Calculated properties

SnGeSi2O8 [C2] | PBEsol (remark: without LO-TO splitting) | highest Γ-point phonon frequency 1073 cm⁻¹
ordered Sn0.5Ge0.5 [P6_3mc] | PBE (remark: without LO-TO splitting) | highest Γ-point phonon frequency 226 cm⁻¹
PbSnSe2 [R-3m] | PBE (remark: without LO-TO splitting) | highest Γ-point phonon frequency 136 cm⁻¹
antiperovskite Na3OCl, -1% biaxial strain in the (001) plane | LDA (remark: without LO-TO splitting) | highest Γ-point phonon frequency 473 cm⁻¹
Al3BAs4 [P-43m] | r2SCAN+D4 (remark: without LO-TO splitting) | highest Γ-point phonon frequency 527 cm⁻¹
cadmium chloride (CdCl2) [P-3m1] | r2SCAN+D3(BJ) (remark: without LO-TO splitting) | highest Γ-point phonon frequency 231 cm⁻¹
half-Heusler TiNiSi | PBE (remark: without LO-TO splitting) | highest Γ-point phonon frequency 328 cm⁻¹
ScInAl2N4 [P3m1] | r2SCAN (remark: without LO-TO splitting) | highest Γ-point phonon frequency 777 cm⁻¹
ordered AlP0.5As0.5 [R3m], on the lattice of Ga2PAs | PBE (remark: without LO-TO splitting) | highest Γ-point phonon frequency 406 cm⁻¹
Pt2AgZn [Pmmm] | PET-MAD-S 1.6 (machine-learned potential) (remark: without LO-TO splitting) | highest Γ-point phonon frequency 189 cm⁻¹
Cd3S2Te [P3m1], -2% biaxial strain in the (0001) plane | CHGNet 0.3.0 (machine-learned potential) (remark: without LO-TO splitting) | highest Γ-point phonon frequency 214 cm⁻¹
L12 CrPt3 | r2SCAN (remark: without LO-TO splitting) | highest Γ-point phonon frequency 210 cm⁻¹
Fe2Co2Pd [I4mm] | MACE-MPA-0 (machine-learned potential) (remark: doubtful: it relaxed to a cell whose proportions differ from the given one's by over 8%; without LO-TO splitting) | highest Γ-point phonon frequency 238 cm⁻¹
InAlPAs [R3m] | MACE-MPA-0 (machine-learned potential) (remark: without LO-TO splitting) | highest Γ-point phonon frequency 361 cm⁻¹
ordered ZnSn0.5Si0.5O3 [R3] | rigid-ion Morse (force field) (remark: without LO-TO splitting) | highest Γ-point phonon frequency 860 cm⁻¹
HfZrNbN3 [P3m1] | PET-OMat-S (machine-learned potential) (remark: without LO-TO splitting) | highest Γ-point phonon frequency 520 cm⁻¹